Calculated properties

Task: estimate the PBE0-D3(BJ)//ωB97X-D3(BJ) result for the gas-phase silylation ScCl3 + Si2Cl6 → Sc(SiCl3)Cl2 + SiCl4 (remark: not checked against measurements; an atom bridges the metal and another atom in the product).
Answer: reaction enthalpy at 298 K 60.4 kJ/mol

Q: What does CCSD(T)//ωB97X-D3(BJ) give for the gas-phase ligand-exchange reaction ReCl5 + AlI3 → ReCl4I + AlClI2 (remark: not checked against measurements; strong spin-orbit coupling is left out)?
A: The reaction enthalpy at 298 K is -32.1 kJ/mol.

Task: estimate the CCSD(T)//ωB97X-D3(BJ) result for the gas-phase proton-transfer reaction TiFI3 + HF → TiF2I2 + HI (remark: the same calculation in ωB97M-V missed its lab check on transition metals' reaction enthalpies).
Answer: reaction enthalpy at 298 K -17.8 kJ/mol

Task: estimate the ωB97M-V//ωB97X-D3(BJ) result for the gas-phase ligand exchange TiCpCl3 + SiH3N(CH3)2 → Ti(N(CH3)2)CpCl2 + SiH3Cl (remark: not checked against measurements).
Answer: reaction enthalpy at 298 K 0.8 kJ/mol, Gibbs energy of reaction at 100 °C and 1 bar 15.9 kJ/mol, Gibbs energy of reaction at 200 °C and 1 bar 20.0 kJ/mol, Gibbs energy of reaction at 300 °C and 1 bar 24.0 kJ/mol and Gibbs energy of reaction at 400 °C and 1 bar 28.1 kJ/mol

Task: estimate the PBE0-D3(BJ)//ωB97X-D3(BJ) result for the gas-phase ligand exchange Zr(CH3)Cl3 + Al(CH3)3 → Zr(CH3)2Cl2 + Al(CH3)2Cl (remark: not checked against measurements).
Answer: reaction enthalpy at 298 K 26.0 kJ/mol

Q: What does PW6B95-D3(BJ)//ωB97X-D3(BJ) give for the gas-phase ligand-exchange reaction MoO2Br2 + SiCl(CH3)3 → MoO2BrCl + SiBr(CH3)3 (remark: not checked against measurements)?
A: The reaction enthalpy at 298 K is 9.4 kJ/mol.

Q: What does PBE0-D3(BJ)//ωB97X-D3(BJ) give for the gas-phase proton-transfer reaction SnH(CH3)3 + H2 → SnH2(CH3)2 + CH4?
A: The reaction enthalpy at 298 K is -35.2 kJ/mol.

Task: estimate the CCSD(T)//ωB97X-D3(BJ) result for the gas-phase ligand-exchange reaction Ga(C2H5)(CH3)2 + Al(CH3)3 → Ga(CH3)3 + Al(C2H5)(CH3)2 (remark: not checked against measurements).
Answer: reaction enthalpy at 298 K 4.8 kJ/mol